Simulation summary

* VNi5 (#12), uniaxial ε_[001] = +1.5%, ε_⊥ = 0: LDA calculated energy gap 0.00 eV
* Sc3GaAlN5 (#160), uniaxially strained by -1.5% along [0001]: HSEsol calculated energy gap 3.53 eV